Simulation summary

Bi2CuSb2 (space group R-3m) was studied in r2SCAN+D4, where its volume per atom equals 27.8 Å3/atom.
Within r2SCAN+U, RhFe3Cd2O8 (space group R-3m) is found to have a volume per atom of 11.9 Å3/atom.
LiGeO2F (space group Pm) was studied in r2SCAN+rVV10, where its volume per atom equals 8.8 Å3/atom.
Within r2SCAN+D4, RhPt2Cu3Te6 (space group P-31m) is found to have a volume per atom of 21.4 Å3/atom.
The (112) surface of PrPtGa2 (space group Cmcm) was studied in r2SCAN meta-GGA, where its work function φ equals 3.69 eV.
ZrSc3P4 (space group C2/m) was studied in r2SCAN meta-GGA, where its ρ equals 3.90 g/cm3, its energy above the convex hull of competing phases equals -2 meV per atom, its cohesive energy E_c equals 5.59 eV atom⁻¹ and its DOS at E_F equals 0.21 per eV per atom.
Within r2SCAN meta-GGA, Y6Ge2SiS14 (space group P3) is found to have a shear modulus μ of 30 GPa and a Young's modulus of 78 GPa.
Within r2SCAN meta-GGA, the hydrogen interstitial in ordered TiGe1.5Si0.5 (space group C2) is found to have a change in total magnetization of the cell upon insertion of one H atom of 0.00 μB.
Within r2SCAN+rVV10, Bi2O2Te (space group I4/mmm) is found to have a heat of formation of -1.02 eV atom⁻¹.
Within r2SCAN+rVV10, GaCuSiTe2Se2 (space group C2) is found to have a heat of formation of -0.36 eV atom⁻¹.
A (001) slab of HfCuF7 (space group P2_1) was studied in HSE06, as a correction to r2SCAN+rVV10, where its ionization energy I from DFT-HSE06 equals 12.36 eV and its E_vac − E_CBM (HSE06, most stable face) equals 8.78 eV.
Within revTPSS, CuBaAs (space group P2_13) is found to have a calculated smallest direct band-gap energy E_g,dir of 0.99 eV.
Sn on Al's site in ScAlSe3 (space group C2/m) was studied in the study of a defect in HSE06 (with r2SCAN's lattice and size correction), where its E_C − E_D for Sn (HSE06) equals 0.55 eV, its HSE06 acceptor ionisation energy of the defect, measured from the top of the valence band equals 1.46 eV and its HSE06 ionization energy of the deepest defect level, measured from the nearer band edge equals 0.55 eV.
Within r2SCAN meta-GGA, CuPd2Ta (space group Pmmn) is found to have a ρ of 13.05 g/cm3, an energy above the convex hull of competing phases of 22 meV per atom, a cohesive energy E_c of 5.33 eV atom⁻¹ and a DOS at E_F of 0.48 per eV per atom.
Within r2SCAN meta-GGA, Mo2Ag3O8 (space group R-3m) is found to have a volume per atom of 14.7 Å3/atom.
Within r2SCAN meta-GGA, GeO2 (space group I4/m) is found to have a shear modulus μ of 103 GPa and a Young's modulus of 264 GPa. Measurements on GeO2 (amorphous) find a Young's modulus of 43.1 GPa. Measurements on GeO2 (tetragonal, P42/mnm) find a shear modulus of 150 GPa (isotropic average).
Within HSE06 hybrid DFT, In2Zn5Mg6Sb2O18F2 (space group I-4) is found to have a calculated energy gap of 3.37 eV.
Within r2SCAN+rVV10, RuSc6NaI12 (space group R-3) is found to have a volume per atom of 33.1 Å3/atom.
A neutral titanium vacancy in Ti6Mg18O23 (space group Pmmm) was studied in r2SCAN meta-GGA, where its change in total supercell magnetisation on introducing a vacancy equals 0.00 μB.
Hf2Sc2N3 (space group R-3m) was studied in r2SCAN meta-GGA, where its volume per atom equals 13.1 Å3/atom.
The (010) surface of La2Ir2O7 (space group Cmc21) was studied in r2SCAN meta-GGA, where its surface energy σ equals 0.74 J/m^2.
A (001) slab of CuTi2Sb3 (space group P-4m2) (slab: large) was studied in r2SCAN meta-GGA, where its H adsorption energy (r2SCAN) equals -0.31 eV, its ΔE_CH3* (r2SCAN) equals 0.66 eV and its atomic hydrogen adsorption energy minus CH3 adsorption energy from the r²SCAN meta-GGA equals -0.97 eV.
A (103) slab of Be2LaGe2 (space group I4/mmm) was studied in r2SCAN meta-GGA (remark: on (103), C next to Be, H to Be and Ge), where its r2SCAN activation energy for CH4 dissociation from the gas phase equals 1.38 eV, its energy barrier for CH4 dissociation from the molecularly adsorbed state (r²SCAN) equals 1.56 eV and its r2SCAN TS energy for CH4 dissociation relative to the gas-phase molecule and clean surface equals 1.38 eV.
BaVO3 (space group Pm-3m) was studied in r2SCAN meta-GGA, where its site magnetic moment (max.) equals 0.87 μB, its net magnetization equals 0.19 T, its Fermi-level spin polarization magnitude equals 100 % and its energetic preference for ferromagnetism over the lowest-lying alternative ordering equals 13 meV per magnetic atom.